When Y2Cr2S5 (Pbca, orthorhombic) is calculated with r²SCAN+rVV10, the ρ is 4.12 g/cm3, the energy above the convex hull of competing phases is 29 meV/atom and the crystal binding energy relative to isolated atoms is 5.23 eV per atom.

We ran HSE06+D3 on CrP2N5 (P-1, triclinic) and found that its cell volume per atom is 13 Å^3/atom.

When LaBiO2 (Cmcm) is calculated with r²SCAN+rVV10, the cell volume per atom is 21 Å^3/atom.

We ran DFT-r2SCAN on the (111) surface of Th2BC (Cmcm) and found that its work function is 2.5 eV.

When Mg3Zn2O5 (C2/m) is calculated with DFT-r2SCAN, the cell volume per atom is 11 Å^3/atom.

We ran DFT-r2SCAN on MgSnP2 (Pbam, orthorhombic) and found that its net spin moment is 0.0 μB/atom.

When ordered CuMg0.5Cd0.5O2 (C2/m, monoclinic) is calculated with DFT-r2SCAN, the cell volume per atom is 11 Å^3/atom.

We ran DFT-PBEsol on HfNbO4 (I41md) and found that its formation enthalpy is -3.0 eV per atom.

We ran DFT-r2SCAN on HfTaBC (Cmcm, orthorhombic) and found that its ρ is 13.25 g/cm3, its energy above the convex hull of competing phases is 68 meV/atom, its crystal binding energy relative to isolated atoms is 7.95 eV per atom and its DOS at EF is 0.18 per eV per atom.

We ran r²SCAN+U on Gd3CuO6 (P-1) and found that its formation enthalpy is -3.0 eV per atom.

We ran DFT-r2SCAN on Zn2MoSiN4 (P63/mmc, hexagonal) and found that its computed E_gap is 0.9 eV.

We ran DFT-r2SCAN on ordered Sr0.5Ca1.5NiIrO6 (Pnn2, orthorhombic) and found that its cell volume per atom is 12 Å^3/atom.

We ran r²SCAN+rVV10 on PtHfTeSe6 (P21/m) and found that its ρ is 7.20 g/cm3, its energy above the convex hull of competing phases is 21 meV/atom and its crystal binding energy relative to isolated atoms is 4.15 eV per atom.

When MgVO2 (C2/m, monoclinic) is calculated with r²SCANh, the computed direct gap Eg^dir is 3.13 eV and the ρ is 4.65 g/cm3.

We ran DFT-r2SCAN on Cs5KAsI3 (P4/nmm) and found that its net spin moment is 0.0 μB/atom.

We ran DFT-r2SCAN on BaTi5Al3 (P21/c, monoclinic) and found that its cell volume per atom is 22 Å^3/atom.

We ran r²SCAN+U on Rh2O3(II)-type iron(III) oxide (210) and found that its surface energy is 1.3 J/m². Experiment gives Fe2O3 (R-3c) a mean surface energy of 1.35 J/m² (300 K).

When Cu15CoFe2Sc18O39 (P-62m, hexagonal) is calculated with r²SCAN+U (remark: the magnetic order is undecided), the net spin moment is 0.0 μB/atom.

We ran DFT-r2SCAN on Sr3Mo2Al3 (P4/nmm, tetragonal) and found that its cell volume per atom is 32 Å^3/atom.

When Pt2IrO6 (Pnnm, orthorhombic) is calculated with DFT-r2SCAN, the formation enthalpy is -0.7 eV per atom.

When BTe (P-3) is calculated with r²SCAN+rVV10, the formation enthalpy is 0.1 eV per atom.

We ran DFT-r2SCAN on Ti3Cr2Ga3O (P63/mcm) and found that its bulk modulus K is 136 GPa.

We ran r²SCAN+U on Sr2NiRhO6 (Fm-3m, cubic) and found that its ρ is 5.98 g/cm3 and its energy above the convex hull of competing phases is 6 meV/atom.

When L12 NbRh3 (110) is calculated with DFT-r2SCAN, the surface energy is 2.8 J/m².

When Na4CuHgO3 (P4/mmm, tetragonal) is calculated with DFT-r2SCAN, the bulk modulus K is 56 GPa.

We ran DFT-r2SCAN on BiCr2O5 (101) (P212121, orthorhombic) (remark: may be polar) and found that its surface energy is 1.1 J/m².

When RbNa2P (210) (Fm-3m, cubic) is calculated with DFT-r2SCAN, the surface energy is 0.4 J/m².

When Bi2O3 (P-421c) is calculated with r²SCAN+rVV10, the computed E_gap is 1.9 eV. As measured, it has a band gap of 2.58 eV (β, tetragonal).

When Cu4OI2 (P222, orthorhombic) is calculated with r²SCAN+rVV10, the ρ is 5.96 g/cm3, the energy above the convex hull of competing phases is 92 meV/atom, the crystal binding energy relative to isolated atoms is 3.43 eV per atom and the DOS at EF is 0.09 per eV per atom.

We ran r²SCAN+rVV10 on SrAu2O4 (I41/a, tetragonal) and found that its formation enthalpy is -1.3 eV per atom.

When MnFeAs2 (Pmc21, orthorhombic) is calculated with DFT-r2SCAN, the formation enthalpy is -0.2 eV per atom.

We ran r²SCAN+rVV10 on Ga3CrTe6 (C2/m, monoclinic) and found that its cell volume per atom is 30 Å^3/atom.